Calculated properties

With RPBE on r2SCAN geometries, we obtain for Au substituting for Zr in amorphous Zr41Si11N48 (mean over sites) (remark: not checked against measurements; a learned potential made the glass; some hops differ from the host atom's; only 2 sites gave a value; sites were chosen for an easy hop of the host's atom) a binding energy with an adjacent zirconium vacancy, positive when binding is favorable of -0.26 eV and a ΔE_a vs Zr self-diffusion, vacancy hop (barrier difference − binding) of -1.68 eV.
Calculations on Ag substituting for Zr in amorphous Zr41Si11N48 (mean over sites) with RPBE on r2SCAN geometries (remark: not checked against measurements; a learned potential made the glass; some hops differ from the host atom's; some hops don't start from their lowest state; sites were chosen for an easy hop of the host's atom) yield a binding energy with an adjacent zirconium vacancy, positive when binding is favorable of -0.44 eV and a ΔE_a vs Zr self-diffusion, vacancy hop (barrier difference − binding) of -0.91 eV.
Calculations on Si substituting for Zr in amorphous Ru50Zr50 (mean over sites) with DFT (r2SCAN) (remark: not checked against measurements; a learned potential made the glass; only 1 site gave a value; sites were chosen for an easy hop of the host's atom) yield a binding energy with an adjacent zirconium vacancy, positive when binding is favorable of -0.03 eV and a ΔE‡ for the hop into a neighboring Zr vacancy of 0.23 eV.
With RPBE on r2SCAN geometries, we obtain for V on Zr's site in amorphous Ni50Zr50 (mean over sites) (remark: not checked against measurements; a learned potential made the glass; only 1 site gave a value; sites were chosen for an easy hop of the host's atom) a binding energy with an adjacent zirconium vacancy, positive when binding is favorable of -0.12 eV and a ΔE‡ for the hop into a neighboring Zr vacancy of 0.64 eV.